Computed values

wurtzite GaN (space group P63mc), As on Ga's site, charge +1, spin 1/2, about C3v symmetry, nucleus: Ga with 4 N at 1.93 to 2.01 Å, 3.86 Å from the atom with the most spin, mean of 6 alike
functional: DD-PBE0 on HSE06 geometries
remark: this charge is never the stable one; the isotropic part lacks core polarization
⁶⁹Ga isotropic hyperfine coupling: -9.68 MHz
⁶⁹Ga anisotropic hyperfine parameter b (A∥ = a + 2b): 0.38 MHz